compound & case & functional & remark & segregation energy from a substitutional site in bulk Al3Sc (negative if bound) [eV] \\
\hline
Si replacing Al at the Σ11(113)[1-10] symmetric tilt GB of L1_2-Al₃Sc & substituting on the most open Al site, one solute atom per 1.11 nm² & r2SCAN meta-GGA & not checked against measurements & 0.04 \\